DFT results

Formula	Functional	Volume [Å^3/atom]
cubic LuCu5	PET-MAD-S 1.6 (machine-learned potential)	13.7